First-principles data

r²SCAN+rVV10 predicts that layered hexagonal GaN alloyed with Ca and Zr (4.17% and 4.17% of the cation sublattice, respectively), flat layers imposed (unstressed, disorder represented by a single Ga44Ca2Zr2N48 quasirandom cell) (remark: not checked against measurements) has a unit-cell edge length a of 3.352 angstrom and a unit-cell parameter c of 4.688 angstrom.